Computed values

Calculations on orthorhombic LiBC₂O₄F₂ [#63] with r²SCAN yield a bulk modulus of 18 GPa.
With r²SCAN, we obtain for orthorhombic Sr₂CaGa₄ [#71] a bulk modulus of 37 GPa.
Calculations on HfTiCoRh [F-43m] with r²SCAN yield a bulk modulus of 173 GPa.
Calculations on Gd3Al2 [P42/mnm] with r²SCAN yield a bulk modulus of 59 GPa.